DFT results

Crystal; System; Theory; Remark; Result
a-HfO2 with a surface OH coverage of 6.7 per nm²; "reaction [C4H10O3Si]H* + HfCl4 → [C4H10O3Si]HfCl3* + HCl at a full inhibitor layer of butyltrihydroxysilane (bound by Si(nBu)(OH)3 + OH* → SiC4H11O3* + H2O; 4.2 per nm²), less one molecule per cell,, 1.19 nm² cell"; r2SCAN+rVV10; "not checked against measurements; one patch of a glass that a learned potential made; the reference layer relaxed to a lower form"; overall reaction energy, separated reactants to separated products -0.11 eV
clean (100) surface of TiN; "reaction [C6H5S]* + Mo(CO)6 → [C6H5S]Mo(CO)5* + CO at a full inhibitor layer of benzenethiol (bound by PhSH → C6H5S* + ½ H2; 2.8 per nm²), 1.78 nm² cell"; r2SCAN+rVV10; an unconfirmed saddle; "transition-state Mo–S distance (reacting atoms) 3.11 angstrom; transition-state Mo–C distance (reacting atoms) 2.68 angstrom"
amorphous MoO3 with 4.1 OH per nm² (a model of molybdenum's native oxide); "reaction MoCl5 → MoCl4* + Cl* at a full inhibitor layer of (dimethylamino)trimethylsilane (bound by SiMe3(NMe2) + H* → SiC3H9* + C2H7N; 2.7 per nm²), 1.46 nm² cell"; r2SCAN+rVV10; "not checked against measurements; from a constrained structure, not a true saddle; may be too low, as electrons probably enter the slab's coarsely sampled conduction band; one patch of a glass that a learned potential made"; "ΔETS (vs. separated reactants) 0.36 eV; transition-state energy relative to the adsorbed state 1.07 eV; ΔE‡ shift of the TS level by the inhibitor (inhibited − uninhibited, best site on each) 1.13 eV"
clean (110) surface of tungsten; "H2O adsorbed on a full inhibitor layer of N,N-dimethylaniline (bound by PhNMe2 → C8H10N* + ½ H2; 2.0 per nm²), 1.48 nm² cell"; optB88-vdW//r2SCAN+rVV10; r2SCAN+rVV10 missed its lab check on layers' densities and losses; E_ads of the molecule (negative = bound) -0.29 eV
(0001) surface of β-Si3N4 bearing 6.0 Si-H bonds and 6.0 NH groups per square nanometer; reaction Si-H* + HfCp(NMe2)3 → Si-NMe2* + HfH(C5H5)(NMe2)2 (HfCp(NMe2)3 = (cyclopentadienyl)tris(dimethylamido)hafnium), 1.50 nm² cell, gas at 10 Pa; transition-state theory on ωB97M-V//r2SCAN+rVV10; "r2SCAN+rVV10 missed its lab check on sticking probabilities; with estimated vibrations"; base-10 logarithm of the unimolecular rate constant from the adsorbed state in s⁻¹ at 250 °C -6.2
OH-terminated hexagonal La2O3(0001) at a coverage of 10.0 OH nm⁻²; reaction Ru(tmm)(CO)3 → Ru(tmm)(CO)2* + CO (Ru(tmm)(CO)3 = tricarbonyl(trimethylenemethane)ruthenium), 1.20 nm² cell; HSE06-D3(BJ)//r2SCAN+rVV10; "r2SCAN+rVV10 missed its lab check on barriers; a lower path may exist; other bonds change too; the slab has a lower form; the surface has many forms, and lower ones may exist"; ΔETS (vs. separated reactants) 0.65 eV
(2×2) oxygen-covered Ru(0001) surface (¼ ML in threefold hcp sites); "reaction Ru(EtCp)2 → C14H17Ru* + H* (by C-H scission, with the H going to the surface's O; Ru(EtCp)2 = bis(ethylcyclopentadienyl)ruthenium) at a full inhibitor layer of (dimethylamino)trimethylsilane (bound by SiMe3(NMe2) → SiC3H9* + C2H6N*; 1.1 per nm²), 1.76 nm² cell, gas at 10 Pa"; transition-state theory on optB88-vdW//r2SCAN+rVV10; "not checked against measurements; from a constrained structure, not a true saddle; the inhibitors move aside, over an unknown barrier; with estimated vibrations"; base-10 logarithm of the unimolecular rate constant from the adsorbed state in s⁻¹ at 250 °C -9.1
a-SiO2 with a surface OH coverage of 4.1 per nm²; "reaction O-H* + Ir(MeCp)(chd) → O-Ir(chd)* + MeCpH (Ir(MeCp)(chd) = (1,3-cyclohexadiene)(methylcyclopentadienyl)iridium) at a full inhibitor layer of (dimethylamino)trimethylsilane (bound by SiMe3(NMe2) + H* → SiC3H9* + C2H7N; 2.8 per nm²), 1.45 nm² cell"; rev-vdW-DF2//r2SCAN+rVV10; "not checked against measurements; from a constrained structure, not a true saddle; one patch of a glass that a learned potential made; the slab has a lower form"; "ΔETS (vs. separated reactants) 3.58 eV; transition-state energy relative to the adsorbed state 4.11 eV; ΔE‡ shift of the TS level by the inhibitor (inhibited − uninhibited, best site on each) 2.81 eV"
Si(100)-(2×1) with Cl-Si-Si-Cl surface dimers (one Cl per dimer atom); reaction Ru(tmm)(CO)3 → Ru(tmm)(CO)2* + CO (Ru(tmm)(CO)3 = tricarbonyl(trimethylenemethane)ruthenium), 1.18 nm² cell, gas at 10 Pa; transition-state theory on optB88-vdW//r2SCAN+rVV10; not checked against measurements; "Ea for desorption of the gaseous product (Arrhenius, 250 °C) 0.11 eV; log10 of the first-order rate constant for desorption of the gaseous product in s⁻¹ at 250 °C 12.3"
(0001)-oriented wurtzite ZnO with a hydroxyl-terminated surface carrying 5.6 bridged OH groups/nm²; "reaction Ru(dmbd)(CO)3 → RuC9H10O3* (in which the surface's O-H bond parts; Ru(dmbd)(CO)3 = tricarbonyl(2,3-dimethylbutadiene)ruthenium), 1.08 nm² cell, gas at 10 Pa"; transition-state theory on optB88-vdW//r2SCAN+rVV10; "r2SCAN+rVV10 missed its lab check on sticking probabilities; a lower, reacted state exists; the polar slab has an unscreened field"; "Arrhenius Ea of the reaction from the adsorbed state at 250 °C 0.56 eV; base-10 logarithm of the unimolecular rate constant from the adsorbed state in s⁻¹ at 250 °C 6.4; log10(k_−1/s⁻¹) for the reverse step at 250 °C 6.7; log10 of the forward turnover frequency in s⁻¹ at 250 °C, neglecting the reverse reaction -0.1"
clean (111) surface of copper; "reaction C12H28NSi* + H2O → SiMe2(nOct)(NMe2) + OH* at a full inhibitor layer of (dimethylamino)dimethyl(octyl)silane (bound by SiMe2(nOct)(NMe2) → SiC12H28N* + ½ H2; 1.3 per nm²), 1.48 nm² cell, gas at 10 Pa"; transition-state theory on optB88-vdW//r2SCAN+rVV10; "r2SCAN+rVV10 missed its lab check on layers' densities and losses; crowded by its periodic images"; "Arrhenius Ea of the reaction from the adsorbed state at 250 °C 0.82 eV; base-10 logarithm of the unimolecular rate constant from the adsorbed state in s⁻¹ at 250 °C 3.2; log10(k_−1/s⁻¹) for the reverse step at 250 °C -0.4; log10 of the reactive sticking coefficient at 250 °C -8.9"
amorphous-like RuO2 layer on Ru(0001) with 3.8 surface OH per nm² (modelling Ru's native oxide); "reaction Ru(EtCp)2 → C14H17Ru* + H* (by C-H scission; Ru(EtCp)2 = bis(ethylcyclopentadienyl)ruthenium) at a full inhibitor layer of butylphosphonic acid (bound by BuPO3H2 + OH* → PC4H10O3* + H2O; 3.8 per nm²), less one molecule per cell,, 1.57 nm² cell"; r2SCAN+rVV10; "not checked against measurements; its electronic state is in doubt; one patch of a glass that a learned potential made; the reference layer relaxed to a lower form"; reaction energy from the separated reactants to the adsorbed products 0.69 eV
OH-terminated a-WO3 (4.1 OH/nm²) as a model for tungsten native oxide; "reaction O-H* + MoO2Cl2 → O-MoO2Cl* + HCl at a full inhibitor layer of butylphosphonic acid (bound by BuPO3H2 + OH* → PC4H10O3* + H2O; 1.4 per nm²), 1.46 nm² cell, gas at 10 Pa"; transition-state theory on HSE06-D3(BJ)//r2SCAN+rVV10; "not checked against measurements; an unconfirmed saddle; one patch of a glass that a learned potential made; with estimated vibrations"; "base-10 logarithm of the per-site net rate in s⁻¹ at 250 °C, assuming no competing reactions 1.8; base-10 logarithm of the per-site net rate in s⁻¹ at 400 °C, assuming no competing reactions 1.2; base-10 logarithm of the per-site net rate in s⁻¹ at 550 °C, assuming no competing reactions 0.8"
amorphous Al2O3 slab terminated by 7.2 F per nm²; reaction Hf(NEtMe)4 → Hf(NEtMe)3* + NEtMe* (Hf(NEtMe)4 = tetrakis(ethylmethylamido)hafnium), 2.22 nm² cell; optB88-vdW//r2SCAN+rVV10; "r2SCAN+rVV10 missed its lab check on barriers; includes a rearrangement of the surface; one patch of a glass that a learned potential made; the slab has a lower form"; transition-state energy relative to the adsorbed state 0.83 eV
clean (111) surface of rhodium; "reaction Ru(tmm)(CO)3 → C7H5O3Ru* + H* (by C-H scission; Ru(tmm)(CO)3 = tricarbonyl(trimethylenemethane)ruthenium) at a full inhibitor layer of aniline (bound by aniline → C6H6N* + ½ H2; 3.0 per nm²), 0.99 nm² cell, gas at 10 Pa"; transition-state theory on rev-vdW-DF2//r2SCAN+rVV10; "not checked against measurements; its electronic state is in doubt; r2SCAN+rVV10's magnetism here may be an artefact; with estimated vibrations"; "Arrhenius Ea of the reaction from the adsorbed state at 250 °C 1.77 eV; base-10 logarithm of the unimolecular rate constant from the adsorbed state in s⁻¹ at 250 °C -5.8; log10(k_−1/s⁻¹) for the reverse step at 250 °C 9.3; log10 of the reactive sticking coefficient at 250 °C -18.1"
hydroxylated monoclinic ZrO2(-111), with 4.5 bridging OH per nm², carrying the product of O-H* + Mo(NMe2)4 → O-Mo(NMe2)3* + HNMe2; reaction Mo(NMe2)3* + H2 → MoH(NMe2)2* + HNMe2 (with further changes of bonds), 1.33 nm² cell, gas at 10 Pa; transition-state theory on optB88-vdW//r2SCAN+rVV10; "not checked against measurements; a barrierless path may exist; the precursor's own reaction is doubtful"; log10 of the reactive sticking coefficient at 250 °C -11.9
a-TiO2 (4.1 OH nm⁻²) with adsorbed Mo(C6H6) formed from Mo(C6H6)2 by release of C6H6; reaction Mo(C6H6)* + H2 → MoH(C6H6)* + H* (with that H on an atom that held the fragment), 1.46 nm² cell; HSE06-D3(BJ)//r2SCAN+rVV10; "not checked against measurements; its electronic state is in doubt; one patch of a glass that a learned potential made; the precursor's own reaction is doubtful; the reference surface relaxed to a lower form"; reaction energy from the separated reactants to the adsorbed products 0.52 eV
clean (110) surface of molybdenum; "reaction CH3O3S* → CH3O2S* + O* at a full inhibitor layer of methanesulfonic acid (bound by MeSO3H → CH3SO3* + ½ H2; 5.9 per nm²), 1.54 nm² cell"; transition-state theory on rev-vdW-DF2//r2SCAN+rVV10; "r2SCAN+rVV10 missed its lab check on layers' densities and losses; with estimated vibrations"; "forward Arrhenius activation energy at 250 °C 1.07 eV; log10 k_fwd (k_fwd in s⁻¹) at 250 °C 3.2; log10 of the forward turnover frequency in s⁻¹ at 250 °C, neglecting the reverse reaction 3.2"
adsorbate-free (111) surface of CoSi2 whose outermost trilayer is Si-Co-Si; Mo(CO)6 adsorbed, 1.10 nm² cell, gas at 10 Pa; transition-state theory on r2SCAN+rVV10; "not checked against measurements; a lower, reacted state exists; includes a rearrangement of the surface; the adsorbed molecule has a nearly broken bond"; log10 of the equilibrium fractional coverage by the intact molecule at 250 °C, ignoring reactions -7.3